La6P2TeS3 [C2/m] | r2SCAN+rVV10 | principal component of the electric field gradient at the phosphorus site: 0.34 ×10²¹ V/m² | electric field gradient asymmetry η at the phosphorus nucleus: 0.71 | principal component of the electric field gradient at the tellurium site: 1.27 ×10²¹ V/m² | electric field gradient asymmetry η at the tellurium nucleus: 0.59
CaPt2Ga5 [Immm] | r2SCAN meta-GGA | principal component of the electric field gradient at the calcium site: 3.73 ×10²¹ V/m² | electric field gradient asymmetry η at the calcium nucleus: 0.31 | magnitude of the Ca quadrupole coupling constant: 3.68 MHz | highest ν_NQR(Ca): 0.782 MHz
ULi4S5 [I4/m] | r2SCAN meta-GGA | principal component of the electric field gradient at the lithium site: -0.028 ×10²¹ V/m² | electric field gradient asymmetry η at the lithium nucleus: 0.86 | magnitude of the Li quadrupole coupling constant: 0.027 MHz | highest ν_NQR(Li): 0.015 MHz | principal component of the electric field gradient at the uranium site: 15.9 ×10²¹ V/m² | electric field gradient asymmetry η at the uranium nucleus: 0.00
Fe4MnB2P [I4/mcm] | r2SCAN meta-GGA | principal component of the electric field gradient at the manganese site: 4.50 ×10²¹ V/m² | electric field gradient asymmetry η at the manganese nucleus: 0.00 | magnitude of the Mn quadrupole coupling constant: 35.9 MHz | highest ν_NQR(Mn): 10.8 MHz | principal component of the electric field gradient at the iron site: 2.39 ×10²¹ V/m² | electric field gradient asymmetry η at the iron nucleus: 0.23
LaAsO3 [P21/m] | r2SCAN meta-GGA | principal component of the electric field gradient at the lanthanum site: 7.04 ×10²¹ V/m² | electric field gradient asymmetry η at the lanthanum nucleus: 0.79 | magnitude of the La quadrupole coupling constant: 35.1 MHz | highest ν_NQR(La): 7.02 MHz | principal component of the electric field gradient at the arsenic site: -26.7 ×10²¹ V/m² | electric field gradient asymmetry η at the arsenic nucleus: 0.12
ReInBa4O8 [Cmmm] | r2SCAN meta-GGA | principal component of the electric field gradient at the indium site: -15.1 ×10²¹ V/m² | electric field gradient asymmetry η at the indium nucleus: 0.05 | magnitude of the In quadrupole coupling constant: 282 MHz | highest ν_NQR(In): 46.9 MHz | principal component of the electric field gradient at the rhenium site: -26.5 ×10²¹ V/m² | electric field gradient asymmetry η at the rhenium nucleus: 0.39
MnCaRbCl5 [C2/c] | r2SCAN+U+rVV10 | principal component of the electric field gradient at the rubidium site: 4.50 ×10²¹ V/m² | electric field gradient asymmetry η at the rubidium nucleus: 0.03 | magnitude of the Rb quadrupole coupling constant: 14.5 MHz | highest ν_NQR(Rb): 7.27 MHz | principal component of the electric field gradient at the calcium site: -2.89 ×10²¹ V/m² | electric field gradient asymmetry η at the calcium nucleus: 0.15
Na2FeCO7P [P21/m] | r2SCAN+U | principal component of the electric field gradient at the carbon site: 3.00 ×10²¹ V/m² | electric field gradient asymmetry η at the carbon nucleus: 0.36 | principal component of the electric field gradient at the phosphorus site: -1.35 ×10²¹ V/m² | electric field gradient asymmetry η at the phosphorus nucleus: 0.29
post-perovskite ZnNaF3 [Cmcm] | r2SCAN meta-GGA | principal component of the electric field gradient at the sodium site: 0.31 ×10²¹ V/m² | electric field gradient asymmetry η at the sodium nucleus: 0.59 | magnitude of the Na quadrupole coupling constant: 0.777 MHz | highest ν_NQR(Na): 0.410 MHz | principal component of the electric field gradient at the zinc site: 2.09 ×10²¹ V/m² | electric field gradient asymmetry η at the zinc nucleus: 0.44
Ga8MnY2 [P4/mmm] | r2SCAN meta-GGA | principal component of the electric field gradient at the yttrium site: -1.34 ×10²¹ V/m² | electric field gradient asymmetry η at the yttrium nucleus: 0.00 | principal component of the electric field gradient at the manganese site: 1.37 ×10²¹ V/m² | electric field gradient asymmetry η at the manganese nucleus: 0.00 | magnitude of the Mn quadrupole coupling constant: 11.0 MHz | highest ν_NQR(Mn): 3.29 MHz
Ti2Co2RhIrSi2 [P-4m2] | r2SCAN meta-GGA | principal component of the electric field gradient at the silicon site: 0.22 ×10²¹ V/m² | electric field gradient asymmetry η at the silicon nucleus: 0.92
RbKHfO3 [C2/c] | r2SCAN meta-GGA | principal component of the electric field gradient at the rubidium site: 5.55 ×10²¹ V/m² | electric field gradient asymmetry η at the rubidium nucleus: 0.77 | magnitude of the Rb quadrupole coupling constant: 17.9 MHz | highest ν_NQR(Rb): 9.80 MHz | principal component of the electric field gradient at the potassium site: 2.46 ×10²¹ V/m² | electric field gradient asymmetry η at the potassium nucleus: 0.37
Zr4PrLa3O14 [R-3m] | r2SCAN meta-GGA | principal component of the electric field gradient at the lanthanum site: -16.0 ×10²¹ V/m² | electric field gradient asymmetry η at the lanthanum nucleus: 0.02 | magnitude of the La quadrupole coupling constant: 79.8 MHz | highest ν_NQR(La): 17.1 MHz
Cu2K4Cs2O5 [C2] | r2SCAN+U | principal component of the electric field gradient at the cesium site: -10.4 ×10²¹ V/m² | electric field gradient asymmetry η at the cesium nucleus: 0.94 | magnitude of the Cs quadrupole coupling constant: 0.865 MHz | highest ν_NQR(Cs): 0.168 MHz | principal component of the electric field gradient at the copper site: 3.12 ×10²¹ V/m² | electric field gradient asymmetry η at the copper nucleus: 0.44
ScCuRa2O4 [P4/mmm] | r2SCAN meta-GGA | principal component of the electric field gradient at the radium site: 36.2 ×10²¹ V/m² | electric field gradient asymmetry η at the radium nucleus: 0.00 | principal component of the electric field gradient at the copper site: -10.6 ×10²¹ V/m² | electric field gradient asymmetry η at the copper nucleus: 0.00 | magnitude of the Cu quadrupole coupling constant: 56.6 MHz | highest ν_NQR(Cu): 28.3 MHz
BaTi3B4O12 [C2] | r2SCAN+U | principal component of the electric field gradient at the barium site: -7.84 ×10²¹ V/m² | electric field gradient asymmetry η at the barium nucleus: 0.90 | magnitude of the Ba quadrupole coupling constant: 44.7 MHz | highest ν_NQR(Ba): 25.2 MHz